perovskite BaZrO3 with 1 Zn substituting for Zr and 1 O vacancy per 8 formula units, most favorable arrangement found, cell and ions relaxed, space group Cm (No. 8), referred to pseudo-cubic axes a ≤ b ≤ c; GGA-PBEsol (remark: not checked against measurements; includes local shifts around the defects); mean polar displacement Δ_Zr along a 0.004 Å; b component of the average Zr polar displacement 0.004 Å; average c-axis polar displacement of zirconium atoms 0.049 Å